Calculated properties

tetragonal Si3C (P-4m2, tetragonal) by r2SCAN, with independent particles → film's extinction coefficient k at 365 nm 1.12, film's refractive index n at 365 nm 4.40
monoclinic gadolinium molybdate by r2SCAN+U with the gap of HSE06, with independent particles → film's extinction coefficient k at 365 nm 0.00, film's refractive index n at 365 nm 2.31
ZnGaPS (Pmm2) by r2SCAN with the gap of HSE06, with independent particles → film's extinction coefficient k at 365 nm 0.27, film's refractive index n at 365 nm 3.22
hexagonal YFeAl (P-62m, hexagonal) by r2SCAN, with independent particles → film's extinction coefficient k at 365 nm 2.76, film's refractive index n at 365 nm 2.03
TlCaZrF7 (Cmcm) by r2SCAN with the gap of HSE06, with independent particles → film's extinction coefficient k at 365 nm 0.00, film's refractive index n at 365 nm 1.64
rhombohedral ZrNb2C2 (R-3m, rhombohedral) by r2SCAN, with independent particles → film's extinction coefficient k at 365 nm 2.33, film's refractive index n at 365 nm 2.73
PuSbTe (P4/nmm) by r2SCAN, with independent particles → film's extinction coefficient k at 365 nm 1.78, film's refractive index n at 365 nm 2.91
trigonal germanium diselenide (GeSe2) (P-3m1, trigonal) by r2SCAN, with independent particles → film's extinction coefficient k at 365 nm 1.65, film's refractive index n at 365 nm 3.19
orthorhombic PrRh2H7 (Cmmm, orthorhombic) by r2SCAN, with independent particles → film's extinction coefficient k at 365 nm 1.53, film's refractive index n at 365 nm 2.29
cubic ScIrSb (F-43m, cubic) by r2SCAN, with independent particles → film's extinction coefficient k at 365 nm 2.28, film's refractive index n at 365 nm 3.07
orthorhombic PrPd2Sn4 (Pnma, orthorhombic) by r2SCAN+rVV10, with independent particles → film's extinction coefficient k at 365 nm 3.05, film's refractive index n at 365 nm 2.03
orthorhombic V5Cr (Cmmm, orthorhombic) by r2SCAN, with independent particles → film's extinction coefficient k at 365 nm 3.79, film's refractive index n at 365 nm 3.83
orthorhombic SrRh2Ga2 (Fddd, orthorhombic) by r2SCAN, with independent particles → film's extinction coefficient k at 365 nm 2.25, film's refractive index n at 365 nm 1.82
cubic AcGaO3 (Pm-3m, cubic) by r2SCAN with the gap of HSE06, with independent particles → film's extinction coefficient k at 365 nm 0.00, film's refractive index n at 365 nm 2.12
orthorhombic Tl2PdSe2 (Pbam, orthorhombic) by r2SCAN+rVV10, with independent particles → film's extinction coefficient k at 365 nm 2.17, film's refractive index n at 365 nm 2.87
rhombohedral NaSc3Se4 (R-3m, rhombohedral) by r2SCAN, with independent particles → film's extinction coefficient k at 365 nm 0.96, film's refractive index n at 365 nm 2.69
monoclinic InRuO4 (P2/c, monoclinic) by r2SCAN with the gap of HSE06, with independent particles → film's extinction coefficient k at 365 nm 1.06, film's refractive index n at 365 nm 2.49
CoTa2O6 (P42/mnm) by r2SCAN+U with the gap of HSE06, with independent particles → film's extinction coefficient k at 365 nm 0.00, film's refractive index n at 365 nm 2.45
ScPt2 (I41/amd) by r2SCAN, with independent particles → film's extinction coefficient k at 365 nm 2.93, film's refractive index n at 365 nm 2.87
tetragonal silver gallium telluride (AgGaTe2) (I-42d, tetragonal) by r2SCAN with the gap of HSE06, with independent particles → film's extinction coefficient k at 365 nm 1.05, film's refractive index n at 365 nm 3.08
cubic MgCr2Se4 (Fd-3m, cubic) by r2SCAN with the gap of HSE06, with independent particles → film's extinction coefficient k at 365 nm 1.31, film's refractive index n at 365 nm 3.02
Pu6In2C (Fm-3m) by r2SCAN, with independent particles → film's extinction coefficient k at 365 nm 2.18, film's refractive index n at 365 nm 2.33
full-Heusler ScNi2Sn by r2SCAN, with independent particles → film's extinction coefficient k at 365 nm 2.11, film's refractive index n at 365 nm 3.02
LaRhCu (Imma) by r2SCAN, with independent particles → film's extinction coefficient k at 365 nm 3.06, film's refractive index n at 365 nm 2.63